{"formula": "Os₂Sc", "sg": "#194", "xc": "r2SCAN", "E_f [eV per atom]": -0.42}
{"formula": "GeSb₂Te", "sg": "#160", "xc": "r2SCAN", "E_f [eV per atom]": -0.02}
{"formula": "CuSbTeSe", "sg": "#156", "xc": "HSE06", "E_f [eV per atom]": -0.18}
{"formula": "Ba2GeAs4", "sg": "I-42d", "xc": "r²SCAN+rVV10", "E_f [eV per atom]": -0.86}
{"formula": "Ta₃Al₇N₁₂", "sg": "#157", "xc": "PBEsol", "E_f [eV per atom]": -1.18}
{"formula": "ScSe₂", "sg": "#12", "xc": "r2SCAN", "E_f [eV per atom]": -1.58}
{"formula": "ZrNb2C3", "sg": "C2/m", "xc": "r2SCAN", "E_f [eV per atom]": -0.77}
{"formula": "VNa₅S₄", "sg": "#61", "xc": "HSE06", "E_f [eV per atom]": -1.24}